Within LDA, AuCu2Sn (space group No. 119) is found to have an energy of formation of 0.0 eV/atom.
Within r2SCAN, ScCuZnAl (space group F-43m) is found to have an energy of formation of -0.4 eV/atom.
Within PET-OMat-S (machine-learned potential), InAlNSb (space group No. 160) (remark: doubtful: it relaxed to a cell whose proportions differ from the given one's by over 8%) is found to have an energy of formation of 0.0 eV/atom.
Ti4C3Si (space group No. 25) was studied in r2SCAN, where its energy of formation equals -0.4 eV/atom.
Within LDA, TiRu2RhAl2 (space group No. 65) (remark: doubtful: it includes the strain energy of another functional's geometry) is found to have an energy of formation of -0.9 eV/atom.
Cu3VS2Te2 (space group Cmm2) was studied in mBEEF, where its energy of formation equals -0.5 eV/atom.
Y2PdN2 (space group I4/mmm) was studied in r2SCAN, where its energy of formation equals -1.6 eV/atom.
Within r2SCAN, Ga4AlBAs6 (space group No. 156) is found to have an energy of formation of -0.3 eV/atom.
ordered Sr0.5Ca0.5La2InN (space group No. 139) was studied in LDA (remark: doubtful: it includes the strain energy of another functional's geometry), where its energy of formation equals -0.9 eV/atom.
LaNiGa3 (space group No. 107) was studied in PBEsol, where its energy of formation equals -0.7 eV/atom.
Within r2SCAN, Cd5MgS4Te2 (space group No. 25) is found to have an energy of formation of -0.8 eV/atom.
MgCd2Zn3Te6 (space group P3m1) was studied in HSE06, where its energy of formation equals -0.7 eV/atom.